1. 2H-silver aluminum oxide, +2% uniaxial strain along [0001]: r2SCAN lowest q = 0 optical phonon frequency ν_opt (minus sign if imaginary) 56.55 cm⁻¹, direction-averaged optical dielectric constant 5.405, isotropically averaged refractive index n(λ → ∞) 2.325, birefringence (n_e − n_o) -0.029
2. SrNiLiGa (space group R3m, no. 160): HSE06 lowest q = 0 optical phonon frequency ν_opt (minus sign if imaginary) 73.55 cm⁻¹
3. InAl2P2Sb (space group Cm, no. 8): LDA lowest q = 0 optical phonon frequency ν_opt (minus sign if imaginary) 66.39 cm⁻¹
4. InPd (space group P6_3/mmc, no. 194): r2SCAN lowest q = 0 optical phonon frequency ν_opt (minus sign if imaginary) 122.1 cm⁻¹
5. Ru3Zn (space group P-6m2, no. 187), +2% biaxial strain in the (10-10) plane: HSE06 lowest q = 0 optical phonon frequency ν_opt (minus sign if imaginary) 84.94 cm⁻¹
6. fluorite calcium fluoride, +3% biaxial strain in the (110) plane: PBEsol lowest q = 0 optical phonon frequency ν_opt (minus sign if imaginary) 196.8 cm⁻¹, orientation-averaged phonon thermal conductivity at 300 K 5.167 W/(m K), average κ_L at 300 K (isotopically pure) 5.180 W/(m K) [measured: unstrained CaF2 (fluorite, Fm-3m): thermal conductivity 9.71 W/(m K)]
7. Li2BaSrSb2 (space group P-3m1), on the lattice of Li2BaCaSb2: AM05 lowest q = 0 optical phonon frequency ν_opt (minus sign if imaginary) 68.51 cm⁻¹
8. BeAuVO4 (space group I-4, no. 82), on the lattice of BeAgVO4: LDA lowest q = 0 optical phonon frequency ν_opt (minus sign if imaginary) -74.49 cm⁻¹
9. Rb2CdHgSb2 (space group P-6m2): PBEsol lowest q = 0 optical phonon frequency ν_opt (minus sign if imaginary) 24.08 cm⁻¹
10. Zn2Hg4Se3S3 (space group P1, no. 1): Stillinger-Weber (force field) lowest q = 0 optical phonon frequency ν_opt (minus sign if imaginary) 55.85 cm⁻¹
11. BaPbMgO2Br2 (space group Cm, no. 8): r2SCAN lowest q = 0 optical phonon frequency ν_opt (minus sign if imaginary) 60.57 cm⁻¹, direction-averaged optical dielectric constant 3.937, isotropically averaged refractive index n(λ → ∞) 1.984
12. ZrNi5 (space group Cmmm, no. 65), +1.6% uniaxial strain along [010], other dimensions held: HSE06 lowest q = 0 optical phonon frequency ν_opt (minus sign if imaginary) 131.1 cm⁻¹